DFT results

At the r2SCAN ΔSCF on r2SCAN+rVV10 geometries level, a Cl atom (in Cl4MoO; bonded to Mo; one of 3 alike) of reacted MoOCl4 (split into Cl3MoO (on O) and Cl (on Hf)) on amorphous HfO₂ bearing 6.7 OH groups per square nanometer (at a coverage of 0.84/nm²) (remark: not checked against measurements; one small patch, and a learned potential made the glass; other products may be lower) shows an initial-state part of the Cl 2p3/2 shift (relative to Cl bonded to Mo in gaseous MoOCl4) of -1.88 eV. At the r2SCAN ΔSCF on r2SCAN+rVV10 geometries level, a Cl atom (bonded to Ta) of intact adsorbed TaCl5 on bare RuAl(110) surface (at a coverage of 1.00/nm²) (remark: not checked against measurements; at best metastable, as a reacted form is lower) shows an initial-state part of the Cl 2p3/2 shift (relative to Cl bonded to Ta in gaseous TaCl5, 2.27 Å from its heavy neighbour, after adding the adsorbate-free surface's work function) of -1.86 eV. According to r2SCAN ΔSCF on r2SCAN+rVV10 geometries, a Cl atom (in Cl5W; bonded to W) of reacted WCl6 (split into Cl5W (on Ir) and Cl (on Ir)) on pristine iridium (111) substrate (at a coverage of 0.98/nm²) (remark: not checked against measurements; other products may be lower) has an initial-state part of the Cl 2p3/2 shift (relative to Cl bonded to W in gaseous WCl6, after adding the adsorbate-free surface's work function) of -0.64 eV. According to r2SCAN ΔSCF on r2SCAN+rVV10 geometries, a Cl atom (bonded to Si; one of 2 alike) of intact adsorbed Si(nPr)Cl3 on (2×2)-O_hcp/Ru(0001) at θ_O = 0.25 (at a coverage of 0.99/nm²) (remark: not checked against measurements; at best metastable, as a reacted form is lower) has an initial-state part of the Cl 2p3/2 shift (relative to Cl bonded to Si in gaseous Si(nPr)Cl3, after adding the adsorbate-free surface's work function) of 0.83 eV. According to r2SCAN ΔSCF on r2SCAN+rVV10 geometries, a Cl atom (bonded to Mo; Cl-Mo 2.24 Å) of intact adsorbed MoOCl4 on dehydrated a-SiO₂ (strained, exposed Si sites, 1.4 free OH nm⁻²) (at a coverage of 0.69/nm²) (remark: not checked against measurements; one small patch, and a learned potential made the glass; the surface is metastable, as it has a lower form; at best metastable, as a reacted form is lower) has an initial-state part of the Cl 2p3/2 shift (relative to Cl bonded to Mo in gaseous MoOCl4) of 1.08 eV. At the r2SCAN ΔSCF on r2SCAN+rVV10 geometries level, a Cl atom (bonded to Al) of intact adsorbed AlCl3 on clean NiSi(010) slab (Miller indices referred to the Pnma cell with b shortest) (at a coverage of 0.89/nm²) (remark: not checked against measurements; the thin slab distorts; the surface is metastable, as it has a lower form) shows an initial-state part of the Cl 2p3/2 shift (relative to Cl bonded to Al in gaseous AlCl3, after adding the adsorbate-free surface's work function) of -0.98 eV. According to r2SCAN ΔSCF on r2SCAN+rVV10 geometries, a Cl atom (in Cl2MoO2; bonded to Mo; one of 2 alike) of reacted MoO2Cl2 (turned into Cl3MoO2 (with Cl from the slab, on Si)) on Cl-terminated Si(100)-(2×1) (one Cl per dimer atom) (at a coverage of 0.85/nm²) (remark: not checked against measurements; other products may be lower) has an initial-state part of the Cl 2p3/2 shift (relative to Cl bonded to Mo in gaseous MoO2Cl2) of -0.50 eV. At the r2SCAN ΔSCF on r2SCAN+rVV10 geometries level, a Cl atom (in Cl3Hf; bonded to Hf) of the adsorbed product of the step HfCl4 → HfCl3* + Cl* on bare Cu₂O(111) surface (at a coverage of 0.81/nm²) (remark: not checked against measurements; another termination may be more stable; the surface is metastable, as it has a lower form; the product may have lower forms) shows an initial-state part of the Cl 2p3/2 shift (relative to Cl bonded to Hf in gaseous HfCl4) of -1.23 eV. At the r2SCAN ΔSCF on r2SCAN+rVV10 geometries level, a Cl atom (in ClOS; bonded to S) of reacted SOCl2 (split into ClOS (on Si) and Cl (on Ge)) on Si₀.₅Ge₀.₅(100)(2×1) surface with one hydrogen atom bonded to each end of every dimer (at a coverage of 0.82/nm²) (remark: not checked against measurements; one random arrangement of the alloy; other products may be lower) shows an initial-state part of the Cl 2p3/2 shift (relative to Cl bonded to S in gaseous SOCl2) of -0.57 eV.